First-principles data

migration of the complex of substitutional Cl and a vacancy on Rh sites along the Σ3 (111) symmetric tilt grain boundary about [1$\bar{1}$0] in CsCl-structured RhAl was studied in RPBE (remark: not checked against measurements), where its segregation energy from the same defect in bulk RhAl (negative if bound) equals -1.31 eV.